According to HSE06, BaAl3GaO7 (P63) has a mass density of 4.665 g/cc, an average nearest-neighbor distance of 1.880 Å, an a-axis length of 4.954 Å, a c-axis lattice parameter of 13.40 Å, a mean separation ⟨d⟩ between gallium and its 4 closest neighbors of 1.974 Å and a mean separation ⟨d⟩ between aluminum and its 4 closest neighbors of 1.818 Å.